crystal & symmetry & method & computed minimum direct band gap [eV] & computed E$_g$ (with SOC) [eV] \\
\hline
Zn3SeS2 & Cc & HSE06 hybrid DFT & 2.99 & 2.93 \\